DFT results

| crystal | symmetry | theory | 589 nm refractive index along an indicatrix axis inclined at 40° to a | refractive index at 589 nm for light polarized at 21° to b | n(589 nm) at 22° from c |
|---|---|---|---|---|---|
| C28H22CuN4O6 | P-1 | r²SCAN+rVV10 shifted to the HSE06 gap | 1.65 | 1.90 | 2.29 |